Q: What does DFT-r2SCAN give for Bi₂Rh₄MgY (P4/mmm)?
A: The volume is 17.9 Å³/atom.

Q: What does HSEsol give for SrLiP (P6₃/mmc)?
A: The volume is 21.5 Å³/atom.